Calculations on the point defect F_B in W2B (space group #140) (substituted fraction x = 1/8) with r2SCAN yield an energy of substitution of 3.67 eV.
Calculations on the point defect S_As in InGa3P2As2 (space group #38) (substituted fraction x = 1/8) with PBEsol yield an energy of substitution of 0.07 eV.
With rev-vdW-DF2, we obtain for the point defect N_B in Ta5GaB2 (space group #69) (substituted fraction x = 1/8) (remark: doubtful: it includes the strain energy of another functional's geometry) an energy of substitution of 0.14 eV.
With r2SCAN, we obtain for the point defect S_O (site 3 of 4) in Ag2CuAsO4 (space group #1) (substituted fraction x = 1/16) an energy of substitution of 1.52 eV.
With r2SCAN+rVV10, we obtain for the point defect Bi_V in shcherbinaite (V2O5) (substituted fraction x = 1/8) (remark: doubtful: the cell isn't fully relaxed) an energy of substitution of 7.24 eV.
Calculations on the point defect S_Se in YSeO3F (space group #14) (substituted fraction x = 1/4) with mBEEF (remark: doubtful: it includes the strain energy of another functional's geometry) yield an energy of substitution of -1.14 eV.
With PBEsol, we obtain for the point defect As_N (site 2 of 2) in CaSiN2 (space group #33) (substituted fraction x = 1/16) an energy of substitution of 3.13 eV.
Calculations on the point defect Sc_Hf in HfTaB4 (space group #191) (substituted fraction x = 1/4) with r2SCAN+rVV10 yield an energy of substitution of -0.55 eV.
With r2SCAN+SOC, we obtain for the point defect Ge_As (site 4 of 5) in In7GaAs5Sb3 (space group #6) (substituted fraction x = 1/10) (remark: doubtful: it includes the strain energy of another functional's geometry) an energy of substitution of 1.18 eV.
Calculations on the point defect Sn_Bi in LaPd6Bi (space group #123) (substituted fraction x = 1/4) with BLYP (remark: doubtful: it includes the strain energy of another functional's geometry) yield an energy of substitution of -0.91 eV.
With PBEsol, we obtain for the point defect I_S (next to 2 Cu and 2 Pt) in Pt2CuS4 (space group #2) (substituted fraction x = 1/24) (remark: doubtful: it relaxed to a cell whose proportions differ from the given one's by over 8%) an energy of substitution of 0.84 eV.
Calculations on the point defect Fe_Co (site 2 of 2) in Hf3Zr3Co4Si6 (space group #38) (substituted fraction x = 1/12) with SevenNet-0 (machine-learned potential) yield an energy of substitution of 0.19 eV.
Calculations on the point defect As_Te (next to 3 Cd and 1 Mg) in Mg2Cd2STe3 (space group #1) (substituted fraction x = 1/12) with LDA (remark: doubtful: it includes the strain energy of another functional's geometry) yield an energy of substitution of 1.50 eV.
Calculations on Ge substituting for In in TaNb6In (space group Pm-3) (1 in 4) with r2SCAN yield an energy of substitution of -1.14 eV.
With PBEsol, we obtain for the point defect Hg_Na in NaHF2 (space group #58) (substituted fraction x = 1/8) an energy of substitution of 4.69 eV.
With MACE-MPA-0 (machine-learned potential), we obtain for the point defect Ce_La in La2Rh2In (space group #127) (substituted fraction x = 1/12) an energy of substitution of -0.18 eV.